First-principles data

formula & case & method & remark & result \\
\hline
amorphous SiO2 & reaction Si-O + H2O → Si-OH + H-O of one molecule with one Si-O bond, at one 1.63 Å bond picked as typical, with the attacked Si bonded to 4 O, and the leaving O to 2 Si at an angle of 126° to the bond & r²SCAN+rVV10 & barely checked against measurements; a learned potential made the glass; probably about 0.2 eV too low, to judge by coupled cluster on molecules & E(TS) − E(free molecule) − E(empty glass) 1.32 eV; activation energy relative to the molecule's lowest-energy state next to the bond 1.83 eV \\
amorphous Si3N4 with 4.3 NH2 and 4.3 NH per nm² & reaction [C2H3O2]* + Ru(tmm)(CO)3 → [C2H3O2]Ru(tmm)(CO)2* + CO (Ru(tmm)(CO)3 = tricarbonyl(trimethylenemethane)ruthenium) at a full inhibitor layer of acetic acid (bound by AcOH + NH2* → C2H3O2* + NH3; 4.3 per nm²), 1.16 nm² cell & rev-vdW-DF2//r²SCAN+rVV10 & not checked against measurements; an unconfirmed saddle; its edge-sharing tetrahedra may be unusually reactive; one patch of a glass that a learned potential made; the slab has a lower form & apparent barrier (transition state vs. separated reactants) 1.36 eV; E$_{TS}$ − E$_{IS}$, with the adsorbed state as initial state (IS) 1.92 eV \\